{"formula": "Zr-Ta-Pt compound ZrTa5Pt2", "sg": "P-4m2, tetragonal", "xc": "MACE-MPA-0 (machine-learned potential)", "formation enthalpy [eV/atom]": -0.43}
{"formula": "Au-Cu-Zn compound AuCu2Zn", "sg": "I-4m2, tetragonal", "xc": "PET-OMat-S (machine-learned potential)", "formation enthalpy [eV/atom]": -0.12}
{"formula": "Sn2Ge3SSe4", "sg": "R3m, rhombohedral", "xc": "DFT (r2SCAN)", "remark": "doubtful: it relaxed to a cell whose proportions differ from the given one's by over 8%", "formation enthalpy [eV/atom]": -0.26}
{"formula": "rubidium manganese lead sulfide Rb2MnPbS4", "sg": "I-42m, tetragonal", "xc": "DFT (PBEsol)", "remark": "not the ground state; doubtful: it relaxed to a cell whose proportions differ from the given one's by over 8%", "formation enthalpy [eV/atom]": -0.72}
{"formula": "sodium lanthanum ruthenium hydride NaLaRuH6", "sg": "F-43m, cubic", "xc": "r2SCAN+SOC", "formation enthalpy [eV/atom]": -0.60}
{"formula": "platinum aluminum gallium germanide Pt4AlGa3Ge4", "sg": "P-43m, cubic", "xc": "PET-OMat-S (machine-learned potential)", "formation enthalpy [eV/atom]": -0.52}
{"formula": "NbCu3", "sg": "Pm-3m", "xc": "DFT (PBEsol)", "formation enthalpy [eV/atom]": 0.36}
{"formula": "HfZr3Pd2", "sg": "P4mm", "xc": "PET-OMAD-S (machine-learned potential)", "formation enthalpy [eV/atom]": -0.51}